NiPdSb2 (10-10) [P-3m1, No. 164], spin polarization neglected | r2SCAN+rVV10 | surface energy 1.05 J/m^2
Zr6SiBr12 (10-10) [R-3, No. 148] | r2SCAN+rVV10 (remark: perhaps lowered by a distortion) | surface energy 0.33 J/m^2
Os2Ga5Si [Cmm2], (110) surface | r2SCAN meta-GGA | surface energy 1.27 J/m^2
V2W4B2C5 (20-21) [P-6m2, No. 187] | r2SCAN meta-GGA | surface energy 3.31 J/m^2
Tl4AlBr3Cl4 (21-31) [P6_3, No. 173] | r2SCAN+rVV10 (remark: perhaps lowered by a distortion) | surface energy 0.21 J/m^2
K2ZrSnTe4 [P2/c], (010) surface | r2SCAN+rVV10 | surface energy 0.36 J/m^2
TiRe (211) [Pm-3m, No. 221] | GGA-PBEsol | surface energy 3.23 J/m^2
Li2CaMgAl2N4 (101) [P2_1, No. 4] | r2SCAN meta-GGA | surface energy 1.20 J/m^2